Calculated properties

## Y4ScN5 (I4/m, tetragonal)
r²SCAN results
volume: 14.0 A^3/atom

## Ba7FeTi20O36 (Cm, monoclinic)
r2SCAN+U results
volume: 12.5 A^3/atom

## Er4Sb3Se (R-3m, rhombohedral)
r2SCAN+rVV10 results
volume: 27.0 A^3/atom

## Ta3SiTe6 (Pnma, orthorhombic)
r2SCAN+rVV10 results
volume: 26.0 A^3/atom